Simulation summary

WMo4S10 (space group Cm) ((100) plane strained biaxially by +1%) was studied in PBE+D3(BJ), where its lattice constant a equals 14.97 Å, its lattice constant b equals 3.185 Å, its lattice constant c equals 11.01 Å, its density equals 5.630 g/cm³, its mean distance to the nearest neighbour equals 2.400 Å and its shortest distance from Mo to its first shell of neighbours equals 2.396 Å. Within DFT-PBEsol, K2Zn6O7 (space group P4_2/mnm) ((100) plane strained biaxially by +0.75%) is found to have a mean electron mass of 0.22 m_e. Ge2TeSe (space group R3m) ((0001) plane strained biaxially by -1%) was studied in CHGNet 0.3.0 (machine-learned potential), where its energy relative to the unstrained cell equals 0.471 meV/atom and its mean in-plane stress, positive in tension equals -0.265 GPa. Within DFT-PBEsol, Y2ScInN4 (space group R3m) ((0001) plane strained biaxially by -1.5%) (remark: doubtful) is found to have a mean electronic relative permittivity of 10.31 and a long-wavelength refractive index (mean over directions) of 3.211. Within SevenNet-0 (machine-learned potential), TiCO4 (space group Cmmm) is found to have an energy of formation of -1.00 eV/atom. Mo2WO9 (space group P-3m1) (7.5 GPa) was studied in DFT (LDA) (remark: doubtful: the gap is so narrow that the bands may be crossed or inverted), where its calculated smallest direct gap equals 0.295 eV. Within DFT-PBEsol, Al4PN3 (space group P-43m) is found to have a Vickers hardness (empirical estimate) of 12.51 GPa, a longitudinal speed of sound in a polycrystal of 9.452 km/s, a transverse speed of sound in a polycrystal of 5.278 km/s and an elastic Debye temperature of 751.3 K. Ti5C2N3 (space group C2/m) ((001) plane strained biaxially by +1.5%) was studied in LAK, where its density of states within about 0.2 eV of the Fermi level equals 0.340 states/eV per atom.